Calculated properties

According to DFT (r2SCAN), Ba₂AgTeO₆ (I4/m) has a formation enthalpy of -1.88 eV atom⁻¹.
At the hybrid DFT (HSE06) level, Ca₃AlN₃ (P6₃/m) shows a calculated min. direct gap of 1.78 eV.
Experimentally, Cu3Ge (Pmmn) has a work function of 4.47 eV (epitaxial film on sapphire, average value, Kelvin probe force microscopy). At the DFT (r2SCAN) level, the (111) surface of Cu3Ge (Pm-3m) shows a WF of 4.80 eV.
At the r2SCAN+rVV10 level, KTlGeSe₃ (C2/m) shows a formation enthalpy of -0.72 eV atom⁻¹.
According to DFT (r2SCAN), the (11-23) surface of GdFe4B (P6/mmm) has a surface energy per unit area of 2.29 J m-2.
According to DFT (PBEsol), Hf₃C₂O (C2/m) (wavelength: 633, thickness: 10) has a CIELAB yellow-blue coordinate b* of 21, a C* (CIE L*C*h) of 23, a solar absorption efficiency of a flat surface of 42 %, a T_vis (daylight, 10 nm thick film) of 55 %, a hyperbolic window width ΔE of 0.00 eV and a 633 nm reflectivity contrast between light polarizations of 13 points.
According to Boltzmann equation in r2SCAN, Sr2La2O5 (Cmce) has a mean κ_lat at T = 300 K obtained by solving the phonon Boltzmann equation with r2SCAN force constants of 2.15 W/(m K), a smallest eigenvalue of the κL tensor at 300 K (r2SCAN-BTE) of 1.88 W/(m K), a ratio of κL in the most conductive direction to that in the least conductive at 300 K (Boltzmann transport, r²SCAN) of 1.22, a mean relative spectral width of the phonon modes at 300 K from Boltzmann transport theory at the r²SCAN level of 4.71 % and a Wigner coherence term as a fraction of the total lattice thermal conductivity at 300 K (r2SCAN, Boltzmann transport) of 25.07 %.
According to DFT (r2SCAN), In₃SbSe₆ (P1̄) has an ion-clamped dielectric constant (r²SCAN) of 8.44.